DFT results

Within r²SCAN, Ru dopant at the fcc-Cu Σ17[001](410) STGB (substituting for Cu 1.9 Å from the boundary plane, one solute atom per 0.79 nm²) (remark: this method missed its lab check) is found to have an E_seg relative to a substitutional site in bulk Cu (negative if bound) of 0.01 eV.